crystal, system, method, remark, result
"MgCp2 adsorbed on Mo(110), with half a layer of O in threefold hollows (2×1)", "coverage 0.89 per nm², intact", rev-vdW-DF2, "partly dissociated, with a bond stretched by over 18%", shortest bond from adsorbate Mg to surface O 2.07 Å
MgCp2 adsorbed on α-cristobalite SiO2(101) with 4.9 single silanols per nm², "coverage 0.61 per nm², intact", r²SCAN+rVV10, "partly dissociated, with a bond stretched by over 18%", shortest bond from adsorbate Mg to surface O 2.04 Å; largest change in Mg-C bond length on adsorption 1.007 Å; largest change in C-C bond length on adsorption 0.014 Å
"MgCp2 adsorbed on Ru(0001), with a quarter layer of O in hcp hollows (2×2)", "coverage 0.99 per nm², intact", vdW-DF2, "partly dissociated, with a bond stretched by over 18%", shortest bond from adsorbate Mg to surface O 1.98 Å